crystal, space group, system, theory, frequency of the lowest Γ-point optical mode (negative values denote imaginary frequencies) [cm^-1], average ε∞, orientationally averaged refractive index in the long-wavelength limit
ordered Cs0.5Rb2.5AuBr2, C2/m, biaxially strained by -1% in the (001) plane, r2SCAN+D4, 33.16, 2.820, 1.679